Compound & Space group & Theory & Calculated band gap [eV] \\
\hline
Au2S & Pn-3m & HSE06 & 2.81 \\